DFT results

GGA-PBE gives IrRh2Al3(001) surface (space group C2/m, No. 12) (film 6.3 angstroms in thickness) (remark: doubtful: it includes the strain energy of another functional's geometry) a γ_surf of 2.00 J/m^2.
GGA-PBE gives mixed-valence perovskite CsAuBr3(100) surface (film 11.9 angstroms in thickness) an ionization potential of 6.19 eV.